{"formula": "BiSb3Se6", "case": "tin substituting for antimony (site 1 of 3) in a sheet, 1 in 6", "xc": "r²SCAN", "energy of substitution [eV]": -0.07}
{"formula": "tetragonal silver indium disulfide", "case": "platinum substituting for silver, 1 in 8", "xc": "SevenNet-0 (machine-learned potential)", "energy of substitution [eV]": 0.62}
{"formula": "SrAlSi", "sg": "P-6m2", "case": "In substituting for Al, 1 in 8", "xc": "GGA-PBEsol", "energy of substitution [eV]": 0.24}
{"formula": "orthorhombic strontium tin oxide", "sg": "Imma", "case": "chlorine substituting for oxygen (3-fold site), 1 in 24", "xc": "GGA-PBE", "energy of substitution [eV]": 2.89}